Calculated properties

| formula | system | theory | remark | ΔE vs the average O site for the +2 charge state [eV] |
|---|---|---|---|---|
| V_O defect in amorphous InGaZnO4 | averaged over the O sites of 2 In + 2 Zn type | r2SCAN meta-GGA | a learned potential made the glass; not checked against measurements | -0.16 |